First-principles data

## Mn1 Pd6 Zr1 (#225)
r2SCAN results
calculated band gap: 0.00 eV

## Cu3SbTe4 (I-42m), (112) surface
r2SCAN results
E_surf: 0.29 J/m^2

## Sn1 Ta1 Ti2 (#225)
r2SCAN results
calculated band gap: 0.00 eV

## Au3 K2 Pb1 (#51)
r2SCAN results
mass density: 8.43 g cm⁻³
decomposition energy ΔEd (compound minus competing phases): 13 meV/atom
cohesive energy: 2.81 eV per atom
Fermi-level density of states: 0.37 per eV per atom

## Mg3 S1 Se2 (010) surface (#9)
r2SCAN+rVV10 results
E_surf: 0.69 J/m^2

## Au1 Ca3 N1 (#221)
r2SCAN+rVV10 results
formation energy per atom: -0.85 eV per atom

## ordered K2Ge0.125Si0.875SeS2 (#8)
r2SCAN+rVV10 results
volume: 28.0 Å^3/atom

## ordered Ba0.5Ca0.5S (#123)
r2SCAN results
magnetic moment per atom: 0.00 Bohr magnetons per atom